Computed values

According to transition-state theory on optB88-vdW//r2SCAN+rVV10 (no better than guessing on published processes), the initial uptake of WF6 with no inhibitor on bare Ru(0001) vs. a-SiO₂ (4.1 OH/nm²) (at 10 Pa precursor) (remark: r2SCAN+rVV10 missed its lab check on sticking probabilities; first steps on ideal surfaces, not a film's selectivity; one patch of a glass that a learned potential made; the limits are for a further step that takes 1 s or no time; the slab has a lower form; this approach missed its lab check on selectivity; uptake on Ru(0001) may be too high) has a lower bound on the uptake rate on Ru(0001) relative to that on SiO₂ at 250 °C, as log10 of -1.4, a lower bound on the uptake rate on Ru(0001) relative to that on SiO₂ at 400 °C, as log10 of -3.6, a lower bound on the uptake rate on Ru(0001) relative to that on SiO₂ at 550 °C, as log10 of -5.0, an upper bound for the uptake rate on Ru(0001) relative to that on SiO₂, as log10, at 250 °C of 6.3, an upper bound for the uptake rate on Ru(0001) relative to that on SiO₂, as log10, at 400 °C of 5.8 and an upper bound for the uptake rate on Ru(0001) relative to that on SiO₂, as log10, at 550 °C of 5.1.